harmonic transition-state theory on rev-vdW-DF2 run on reaction Ru(CH2CHCH2)2(cod)* → Ru(CH2CHCH2)(CH2CHCH)(cod)* + H* on Ru(0001) precovered with 10.1 H per nm², 1.59 nm² cell, cod: 1,5-cyclooctadiene (remark: this method missed its lab check on clean surfaces' barriers; the search may have missed a lower arrangement of the layer; the barrier may be too low, as DFT didn't follow the whole path; may be too fast, as any rise to the separated fragments isn't counted) finished: log10 of the forward rate constant in s⁻¹ at 200 °C = 11.5, log10 of the forward rate constant in s⁻¹ at 300 °C = 11.6, log10 of the forward rate constant in s⁻¹ at 400 °C = 11.7
harmonic transition-state theory on r2SCAN+rVV10//rev-vdW-DF2 run on reaction RuF* + H* → Ru* + HF* on Al/Ru-terminated RuAl(110) (remark: the same calculation in rev-vdW-DF2 missed its lab check on barriers; the saddle is only one stage's, and another may be higher; DFT didn't follow the whole path; the slab's lower magnetic state isn't used) finished: log10 k_fwd (s⁻¹ per site, unit coverages) at 200 °C = -5.7, log10 k_fwd (s⁻¹ per site, unit coverages) at 300 °C = -2.4, log10 k_fwd (s⁻¹ per site, unit coverages) at 400 °C = 0.0, log10 of the reverse reaction rate per site in s⁻¹ at unit coverages and 300 °C = 11.4
harmonic transition-state theory on rev-vdW-DF2 run on reaction Al(C2H5)3* → Al(C2H5)2* + C2H5* on Al-terminated θ-CuAl2(001) precovered with 2.2 Me-amd per nm², 1.83 nm² cell, Me-amd: N,N'-dimethylacetamidinate (remark: this method missed its lab check on clean surfaces' barriers; the surface itself rearranges; the layer has a lower arrangement that the search missed; the barrier may be too high, as the path starts above the reactants' lowest state; the saddle has no imaginary mode on a rigid slab; the layer rearranges into a higher form than its reference, and a lower one may exist; may be too fast, as any rise to the separated fragments isn't counted) finished: log10 of the forward rate constant in s⁻¹ at 200 °C = 4.7, log10 of the forward rate constant in s⁻¹ at 300 °C = 5.7, log10 of the forward rate constant in s⁻¹ at 400 °C = 6.5
harmonic transition-state theory on r2SCAN+rVV10//rev-vdW-DF2 run on reaction Ir(EtCp)(chd)* → Ir(cyclo[CH2CHCHCHCHCH])(EtCp)* + H* on Ir(100), chd: 1,3-cyclohexadiene (remark: the same calculation in rev-vdW-DF2 missed its lab check on barriers; an adsorbed state has a lower form, perhaps behind a barrier) finished: log10 of the forward rate constant in s⁻¹ at 200 °C = 6.7, log10 of the forward rate constant in s⁻¹ at 300 °C = 7.8, log10 of the forward rate constant in s⁻¹ at 400 °C = 8.5
harmonic transition-state theory on r2SCAN+rVV10//rev-vdW-DF2 run on H2O* + Cl* → HCl* + OH* on Rh(211) (5.6 Cl/nm² precoverage), 1.07 nm² cell (remark: the same calculation in rev-vdW-DF2 missed its lab check on clean surfaces' barriers; the slab's lower magnetic state isn't used) finished: log10 k_fwd (s⁻¹ per site, unit coverages) at 200 °C = -3.4, log10 k_fwd (s⁻¹ per site, unit coverages) at 300 °C = -0.6, log10 k_fwd (s⁻¹ per site, unit coverages) at 400 °C = 1.3, log10 of the reverse reaction rate per site in s⁻¹ at unit coverages and 300 °C = 8.4
harmonic transition-state theory on optB88-vdW//rev-vdW-DF2 run on SiH4* dissociation to SiH3* + H* on the (100) face of Ni-terminated δ-Ni2Si, axes chosen so that b < a < c, carrying 13.4 Si per nm², 1.05 nm² cell (remark: the same calculation in rev-vdW-DF2 missed its lab check on clean surfaces' barriers; the surface itself rearranges) finished: log10 of the forward rate constant in s⁻¹ at 200 °C = 4.4, log10 of the forward rate constant in s⁻¹ at 300 °C = 5.6, log10 of the forward rate constant in s⁻¹ at 400 °C = 6.5, log10 of the reverse reaction rate per site in s⁻¹ at unit coverages and 300 °C = -3.1, reactive sticking coefficient at 300 °C (log10) = -5.3
harmonic transition-state theory on rev-vdW-DF2 run on H transfer from adsorbed CH2CCHC(CH2)OH to the Ni/Si-terminated NiSi(010) surface (unit cell with b < a < c) to give CH2CCHC(CH2)O* and H* (remark: this method missed its lab check on barriers) finished: log10 of the forward rate constant in s⁻¹ at 200 °C = 8.2, log10 of the forward rate constant in s⁻¹ at 300 °C = 8.9, log10 of the forward rate constant in s⁻¹ at 400 °C = 9.5, log10 of the reverse reaction rate per site in s⁻¹ at unit coverages and 300 °C = 1.6, reactive sticking coefficient at 300 °C (log10) = 0.0
harmonic transition-state theory on optB88-vdW//rev-vdW-DF2 run on reaction Zr(MeCp)2* → Zr(cyclo[C(CH3)CHCCHCH])(MeCp)* + H* on Al-terminated D023-ZrAl3(110) (remark: the same calculation in rev-vdW-DF2 missed its lab check on barriers; the barrier may be too low, as DFT didn't follow the whole path) finished: log10 of the forward rate constant in s⁻¹ at 200 °C = 6.4, log10 of the forward rate constant in s⁻¹ at 300 °C = 7.6, log10 of the forward rate constant in s⁻¹ at 400 °C = 8.5
harmonic transition-state theory on rev-vdW-DF2 run on reaction CoCp(CO)2* → Co(cyclo[CCHCHCHCH])(CO)2* + H* on Si-terminated CoSi2(111) precovered with 2.7 N(CH3)2 per nm², 1.49 nm² cell (remark: this method missed its lab check on clean surfaces' barriers; may be too fast, as any rise to the separated fragments isn't counted) finished: log10 of the forward rate constant in s⁻¹ at 200 °C = 1.1, log10 of the forward rate constant in s⁻¹ at 300 °C = 3.1, log10 of the forward rate constant in s⁻¹ at 400 °C = 4.5, log10 of the unblocked reaction probability per gas-surface encounter at 300 °C (no blocking by the layer) = -5.0
harmonic transition-state theory on RPBE//rev-vdW-DF2 run on reaction SiH3CH3* → CH3* + SiH3* on Si-terminated tetragonal WSi2(112) precovered with 12.9 O per nm², 1.24 nm² cell (remark: the surface itself rearranges; the layer rearranges into a higher form than its reference, and a lower one may exist; may include a further rebuilding of the surface) finished: log10 of the forward rate constant in s⁻¹ at 200 °C = -28.5, log10 of the forward rate constant in s⁻¹ at 300 °C = -21.4, log10 of the forward rate constant in s⁻¹ at 400 °C = -16.5, log10 of the reverse reaction rate per site in s⁻¹ at unit coverages and 300 °C = -16.4, log10 of the unblocked reaction probability per gas-surface encounter at 300 °C (no blocking by the layer) = -38.0
harmonic transition-state theory on r2SCAN+rVV10//rev-vdW-DF2 run on surface reaction Mo(CH2CHCHCH2)3(ads) → Mo(CH2CHCHCH2)2(ads) + CH2CHCHCH2(ads) on Mo(110) at an initial CH2CHCHCH2 coverage of 1.7 nm⁻², 1.75 nm² cell (remark: the same calculation in rev-vdW-DF2 missed its lab check on clean surfaces' barriers; the barrier may be far too high, as the path may not begin at the reactant's lowest pose; a lower path, on which other bonds change too, may exist; only an estimate, as no saddle converged; may be too fast, as any rise to the separated fragments isn't counted) finished: log10 of the forward rate constant in s⁻¹ at 200 °C = -12.8, log10 of the forward rate constant in s⁻¹ at 300 °C = -8.1, log10 of the forward rate constant in s⁻¹ at 400 °C = -4.8
harmonic transition-state theory on optB88-vdW//rev-vdW-DF2 run on transfer of one hydrogen atom from SiH3CH3* to the surface, leaving SiH2CH3*, on CoSi(100) (Co/Si-terminated, 3.4 preadsorbed CH2CHCH2/nm²), 1.17 nm² cell (remark: the same calculation in rev-vdW-DF2 missed its lab check on clean surfaces' barriers; the layer rearranges into a higher form than its reference, and a lower one may exist; the barrier may be too high, as the path starts above the reactants' lowest state) finished: log10 of the forward rate constant in s⁻¹ at 200 °C = 9.0, log10 of the forward rate constant in s⁻¹ at 300 °C = 9.7, log10 of the forward rate constant in s⁻¹ at 400 °C = 10.2, log10 of the reverse reaction rate per site in s⁻¹ at unit coverages and 300 °C = 10.4
harmonic transition-state theory on r2SCAN+rVV10//rev-vdW-DF2 run on H-elimination step cyclo[CH2CH2CH2CH2CHCH]* → cyclo[CH2CH2CH2CHCHCH]* + H* on a Ti5Si3(0001) slab with Si/Ti termination (remark: the same calculation in rev-vdW-DF2 missed its lab check on barriers; run without spin, with rev-vdW-DF2's change with spin added; the program warned about an electronic state) finished: log10 of the forward rate constant in s⁻¹ at 200 °C = 7.8, log10 of the forward rate constant in s⁻¹ at 300 °C = 8.8, log10 of the forward rate constant in s⁻¹ at 400 °C = 9.5, log10 of the reverse reaction rate per site in s⁻¹ at unit coverages and 300 °C = -1.1, reactive sticking coefficient at 300 °C (log10) = 0.0
harmonic transition-state theory on r2SCAN+rVV10//rev-vdW-DF2 run on SiBrI2* dissociation to SiBrI* + I* over Si-terminated HfSi(210) (lattice constants b < c < a) (remark: the same calculation in rev-vdW-DF2 missed its lab check on barriers) finished: log10 of the forward rate constant in s⁻¹ at 200 °C = 11.8, log10 of the forward rate constant in s⁻¹ at 300 °C = 11.9, log10 of the forward rate constant in s⁻¹ at 400 °C = 12.0, log10 of the reverse reaction rate per site in s⁻¹ at unit coverages and 300 °C = 8.7
harmonic transition-state theory on rev-vdW-DF2 run on surface reaction Si2Cl6(a) → 2 SiCl3(a) on Si-terminated Mo3Si (110) precovered with 8.9 Si per square nanometre, 1.35 nm² cell (remark: this method missed its lab check on clean surfaces' barriers; the path may rise further; only an estimate, as no saddle converged; may be too fast, as any rise to the separated fragments isn't counted) finished: log10 of the forward rate constant in s⁻¹ at 200 °C = 4.7, log10 of the forward rate constant in s⁻¹ at 300 °C = 6.0, log10 of the forward rate constant in s⁻¹ at 400 °C = 6.9, reactive sticking coefficient at 300 °C (log10) = -6.2
harmonic transition-state theory on rev-vdW-DF2 run on reaction SiCl* → Cl* + Si* on Ru/Si-terminated CsCl-type RuSi(110) precovered with 14.4 Si per nm², 0.97 nm² cell (remark: this method missed its lab check on clean surfaces' barriers; the surface itself rearranges; an adsorbed state may be short-lived; the barrier may be too high, as the path starts above the reactants' lowest state; the saddle has no imaginary mode on a rigid slab) finished: log10 of the forward rate constant in s⁻¹ at 200 °C = 1.8, log10 of the forward rate constant in s⁻¹ at 300 °C = 3.8, log10 of the forward rate constant in s⁻¹ at 400 °C = 5.2, log10 of the reverse reaction rate per site in s⁻¹ at unit coverages and 300 °C = 3.8